Computed values

Compound  Method  Remark  Result
Ti₀.₇Y₀.₃O₁.₈₅/gallium nitride stack  dielectric-dependent PBE0  a learned potential made the glass  calculated Eg of the dielectric 4.904 eV
Pm-3n V3Sb(100) on Pm-3m NbO(100)  r²SCAN+rVV10  -  work of separation per unit area 3.90 J m-2; shortest film–substrate distance 2.00 Å; contact potential difference 0.38 eV
nickel monoaluminide (110)/magnesium antimonide (10-11) interface  r²SCAN+rVV10 with HSE06 band edges  this method failed a lab check: a barrier's change between two metals on one substrate  n-type Schottky barrier height 0.22 eV; p-type Schottky barrier height 0.29 eV
I4/mmm NbGa3(112) on P21/c Sr2B2O5(001)  r²SCAN+rVV10  -  shortest film–substrate distance 2.11 Å; interface dipole Δ 1.96 eV
Si₀.₆Sr₀.₄O₁.₆/4H-SiC stack  dielectric-dependent PBE0  a learned potential made the glass  calculated Eg of the dielectric 7.716 eV
P63/mmc PtSb(10-11) on P-4m2 InGaSb2(001) [zincblende (100)]  r²SCAN+rVV10 with HSE06 band edges  this method failed a lab check: a barrier's change between two metals on one substrate  n-type Schottky barrier height -0.02 eV; p-type Schottky barrier height 0.13 eV
crystalline Mo on amorphous ZrO2  r2SCAN  a learned potential made the glass; this method failed its lab check  effective metal work function 3.974 eV
Zn in Ag  r2SCAN  -  composition dependence of the stacking fault energy ∂γ_SFE/∂c -0.376 mJ/m² per at.%; stacking fault energy of the pure metal 18.212 mJ/m²; ΔV per solute atom -3.119 Å3